Formula & Symmetry & System & Functional & Net magnetic moment [μB/atom] \\
\hline
Eu3FeC3 & P6_3/m, no. 176 & - & PBE+U & 3.00 \\
CrTi2HfN4 & P2/m, no. 10 & (001) in-plane biaxial strain of -0.8% & LDA & 0.13 \\